Calculated properties

At the r2SCAN meta-GGA level, trigonal Ba2CaSb2 (P-3m1, #164) shows an electronic dielectric constant of 8.89.